Computed values

HfZrIr2As2 (space group P-4m2) by PET-OMat-S (machine-learned potential) → minimum optical phonon frequency ω_min at the Γ point (imaginary modes negative) 98.12 cm-1
CdAgZn (space group P-6m2) by PET-MAD-S 1.6 (machine-learned potential) (remark: without LO-TO splitting) → highest Γ-point phonon frequency 168 cm-1